Computed values

Within PBE+D3(BJ), a neutral S vacancy (site 1 of 4) in NbSSe (P3m1) (36-atom cell) is found to have a mean outward shift of the defect site's first shell of neighbours of 0.236 Å and a largest shift of a host atom of 0.455 Å.

Within DFT-PBE, the (001) surface of bcc Fe (Im-3m) (8.5 Å film) (remark: doubtful) is found to have a density of states within about 0.2 eV of the Fermi level of 1.171 states/eV per atom.